With GGA-PBEsol, we obtain for O at the asymmetric 35.4° grain boundary (1 -4 1)/(-11 -4 5) (Σ27) in L12 Al3Sc (putative ground state, 1.88 solutes/nm²) (remark: not checked against measurements) a segregation energy averaged over the solute atoms (from the most favourable site in bulk Al3Sc, negative for binding) of -1.34 eV.